DFT results

[rVV10] ZrVS2Se2 (P-6m2): bulk modulus B_0 = 42 GPa
[MS-PBEl] monoclinic PtC2O4 (P21/c): harmonic mean of the directional hole effective masses = 1.748 m0
[r²SCAN+D3(BJ)] monoclinic C18H10Cl2N2O4 (P21/c), pressure: 1.5 GPa (remark: doubtful: two programs disagree under rVV10): lattice parameter c = 17.49 angstrom
[DFT (PBEsol)] orthorhombic W2Pd2AgAu (Imma), pressure: 12 GPa: volume per atom = 15 Å³ per atom